Simulation summary

According to r2SCAN+rVV10, the band of the rock of NH2 bonded to Si (the 2nd highest in wavenumber of 3 such; one mode per cell) at the reacting site after the step N-H* + Hf(NMe2)4 → N-Hf(NMe2)3* + HNMe2 on β-Si3N4(0001) surface terminated with 6.0 NH2 and 6.0 NH per nm² (1.5 nm² surface cell) (remark: such values missed their lab check in r2SCAN+rVV10; the product may have lower forms) has a harmonic vibrational frequency upon H-to-D isotopic substitution of 735 cm^-1.